Simulation summary

crystal  space group  method  result
Li₃GaAl₂O₆  C2/m  DFT-r2SCAN  ΔE_hull 21 meV/atom; crystal binding energy relative to isolated atoms 5.35 eV per atom; calculated density 4.02 g/cm3
FrEuMo₂O₈  P-3m1  r2SCAN+U  O 2p PDOS per atom integrated over occupied states 4.8; occupied O 2p band center relative to the valence band maximum -1.92 eV
Ca₂Ag₇  Cmcm  DFT-r2SCAN  DOS(EF) 0.34 per eV per atom
Cs₄LiPu₃O₁₂  Fmm2  r2SCAN shifted to the HSE06 gap  static refractive index n(0) 2.14; electronic contribution to the dielectric constant 4.56; n at 589 nm 2.34; birefringence in the long-wavelength limit 0.046; Δn at 589 nm 0.078; direct absorption edge (α = 1 μm⁻¹) 2.34 eV
AgMnCr₄S₈  F-43m  DFT-r2SCAN  ε″ (interband, 0.5 eV) 16; ε″ (interband, 0.75 eV) 4.3; ε″ (interband, 1 eV) 1.8; ε″ (interband, 1.25 eV) 2.8; ε″ (interband, 1.5 eV) 2.1; ε″ (interband, 2 eV) 5.3
Ba₃ThF₁₀  Cmcm  DFT-r2SCAN  average net Bader charge per Ba atom 1.74 e; average net Bader charge per Th atom 3.00 e; average net Bader charge per F atom -0.82 e
chromatite (calcium chromate(VI))  -  DFT-r2SCAN  average net Bader charge per Ca atom 1.66 e; average net Bader charge per Cr atom 2.20 e; average net Bader charge per O atom -0.97 e
FePt₉In₂  P4/mmm  DFT-r2SCAN  cell volume per atom 16 Å^3/atom
CaYMg₁₄  P4/mmm  DFT-r2SCAN  intraband plasma frequency 4.36 eV; RMS Fermi velocity 6.79 ×10⁵ m/s; ρ0 × λ 18.9 ×10⁻¹⁶ Ω m²; plasma frequency along the direction where it is lowest 3.70 eV; maximum plasma frequency 4.66 eV; ρ × λ (best axis) 17.0 ×10⁻¹⁶ Ω m²
Y₈CoAu₂  C2/m  DFT-r2SCAN  DOS at EF with SOC 0.68 per eV per atom
Sr5AgGa2  I4/mcm  DFT-r2SCAN  Vzz(Ag) -4.77 ×10²¹ V/m²; quadrupole asymmetry parameter for silver 0.00; Vzz(Ga) -6.36 ×10²¹ V/m²; quadrupole asymmetry parameter for gallium 0.70; magnitude of the Ga quadrupole coupling constant 26.3 MHz; highest zero-field quadrupole resonance frequency of the Ga nuclei 14.2 MHz
MgIn₂Bi₂  Cm  r2SCAN+rVV10  bulk resistivity times mean free path along the axis where the product is largest 66.6 ×10⁻¹⁶ Ω m²
Ba5Ru3O12  Pnma  DFT-r2SCAN  effective hole mass parallel to b 3.8 mₑ
Zr₂RuPt₅  Pbam  DFT-r2SCAN  real part ε1 of the complex permittivity for 633 nm light 16; ε″(633 nm) 26
CaLaCrVO₆  Pc  r2SCAN+U  V 3d PDOS per atom integrated over occupied states 2.9; occupied V 3d band center relative to the valence band maximum -3.71 eV; O 2p PDOS per atom integrated over occupied states 5.0; occupied O 2p band center relative to the valence band maximum -3.63 eV
CsTlGeBr₂Cl₂  I4mm  r2SCAN+rVV10 shifted to the HSE06 gap  static refractive index n(0) 2.17; electronic contribution to the dielectric constant 4.71; n at 589 nm 2.53; birefringence in the long-wavelength limit 0.071; Δn at 589 nm 0.429; direct absorption edge (α = 1 μm⁻¹) 2.17 eV
Co₅ZnGa₄  P4/mmm  DFT-r2SCAN  partial DOS of Co 3d states at EF per eV and Co atom 0.43; partial DOS of Zn 3d states at EF per eV and Zn atom 0.020; partial DOS of Ga 4s states at EF per eV and Ga atom 0.007; partial DOS of Ga 4p states at EF per eV and Ga atom 0.083
Yb₂Cu₃(TeO₃)₄Cl₄  P-1  r2SCAN+rVV10  formation energy -1.6 eV per atom
RbSrCrCl6  P-31c  r2SCAN+U+rVV10  average atomic basin volume of rubidium from Bader analysis 28.6 Å^3; average atomic basin volume of strontium from Bader analysis 19.3 Å^3; average atomic basin volume of chromium from Bader analysis 9.2 Å^3; average atomic basin volume of chlorine from Bader analysis 34.5 Å^3
CsBiGeS4  P21/c  r2SCAN+rVV10  elastic constant C46 0.0 GPa
Th₃CmO₈  R-3m  DFT-r2SCAN  hyperbolic window width 0.20 eV; interband ε2 averaged over 800–2500 nm 0.60
MgTa₄Ir₅  P4/mmm  DFT-r2SCAN  DOS(EF) 0.75 per eV per atom
Ca4MgTa3N8  R-3m  DFT-r2SCAN  Ta 5d PDOS per atom integrated over occupied states 2.8; barycentre of the filled part of the Ta 5d band referenced to the Fermi energy -4.84 eV; N 2p PDOS per atom integrated over occupied states 4.5; barycentre of the filled part of the N 2p band referenced to the Fermi energy -3.96 eV
C₁₆H₁₃NO  P-1  DFT-HSE06  computed electronic band gap 2.5 eV
K₂TiI₄Cl₂  C2/m  r2SCAN+rVV10  formation energy -1.5 eV per atom
Ra3Y2O5Cl2  I4/mmm  DFT-r2SCAN  in-plane (ab) hole effective mass 1.8 mₑ
Pt₄Au₅  I4/mmm  DFT-r2SCAN  DOS(EF) 0.65 per eV per atom
Ni₂Zn₅  P4/mbm  DFT-r2SCAN  partial DOS of Ni 3d states at EF per eV and Ni atom 0.55; partial DOS of Zn 3d states at EF per eV and Zn atom 0.007
TaNb₂Ir₃  P4/mmm  DFT-r2SCAN  reflectivity (450 nm) 59 %; reflectivity (550 nm) 55 %; reflectivity (633 nm) 49 %; reflectivity (650 nm) 48 %
Y₂NiIr₃Ge₄  P-4m2  DFT-r2SCAN  magnetic polarization J 0.034 T; electron spin polarisation at εF 5 %
Y3PtGa3Si2  P-62m  DFT-r2SCAN  ε″ (interband, 0.5 eV) 29; ε″ (interband, 0.75 eV) 15; ε″ (interband, 1 eV) 12; ε″ (interband, 1.25 eV) 21; ε″ (interband, 1.5 eV) 20; ε″ (interband, 2 eV) 23
MgNiF₄  I4₁md  r2SCAN+U  m*_DOS (electrons) 6.7 mₑ; effective density of states in the conduction band at 300 K 4.3e+20 cm⁻³; spacing of the two lowest conduction bands in the spin channel of the CBM 0.08 eV; effective mass of a hole (m*h) 8.0 mₑ; density of states effective mass of holes 10 mₑ; Nv at 300 K 8.3e+20 cm⁻³